DFT results

BaAc2Al2TiO9 (space group P63/mmc)
functional: r2SCAN meta-GGA
compression modulus: 183 GPa

HfRuIrIn (space group P4<sub>2</sub>/mmc), (112) facet
functional: r2SCAN meta-GGA
γ<sub>surf</sub>: 2.09 J/m2

ordered Ba<sub>0.2</sub>Ca<sub>0.8</sub>Te (space group P6<sub>3</sub>/mmc)
functional: HSE06 hybrid DFT
calculated direct band gap: 3.08 eV
calculated E<sub>g</sub>^SOC: 1.87 eV

aluminium antimonide (AlSb), point defect H<sub>i</sub>
functional: the study of a defect (r²SCAN+rVV10, against HSE06's band edges)
defect formation energy at mid-gap under the most favorable growth conditions: 1.65 eV

HfIrZn2 (space group Fm-3m)
functional: r2SCAN meta-GGA
ρ: 13.92 g/cm3
formation energy ΔE<sub>cp</sub> relative to the most competing phases: 197 meV atom⁻¹
atomisation energy per atom: 4.55 eV atom⁻¹
density of states at the Fermi level: 0.30 per eV per atom

K<sub>2</sub>VSbSe<sub>2</sub>S<sub>3</sub> (space group Pnma)
functional: an optimally tuned hybrid (PBE-based, with a spin-orbit correction)
calculated difference between the minimum direct gap and the fundamental gap with the optimally tuned hybrid functional: 0.00 eV

Ca<sub>2</sub>Hg<sub>3</sub>CdO<sub>6</sub> (space group P-3m1)
functional: HSE06 hybrid DFT
calculated direct band gap: 2.77 eV

Ta<sub>3</sub>Ir<sub>2</sub>PtAl<sub>2</sub>Sb (space group I-4m2)
functional: HSE06 hybrid DFT
calculated bandgap: 0.80 eV